crystal & symmetry & case & theory & remark & calculated band gap [eV] \\
\hline
RhAl6Ge2 & P-62m & - & DFT-HSE06 & - & 0.0 \\
Sb$_{4}$Te$_{3}$ & R$\bar{3}$m & (11$\bar{2}$0)-oriented surface, 8.6 Å film & DFT-PBEsol & doubtful: the gap is so narrow that the bands may be crossed or inverted & 0.1 \\
Rb2KCu3As2 & R-3m & - & DFT-HSE06 & - & 2.1 \\
Ta4Ru5Zn & P4/mmm & - & HSE12 & - & 0.0 \\
Hg$_{4}$ZnS$_{5}$ & I$\bar{4}$m2 & (1 0 0)-oriented surface, 8.1 Å film & DFT-r2SCAN & - & 1.1 \\
AgBiSF$_{2}$ & Cmcm & (1 0 0)-oriented surface, 7.6 Å film & HSE03 & doubtful: the cells may differ in a second way, such as a distortion that only some of them made, so their differences needn't come from the stated change & 3.7 \\
Na2 S3 U1(010) surface & C2/m, no. 12 & 11.9 Å slab & DFT-HSE06 & - & 2.0 \\
CsAsH2 & Cm & (010) surface, 14.8 Å film & DFT (LDA) & - & 1.5 \\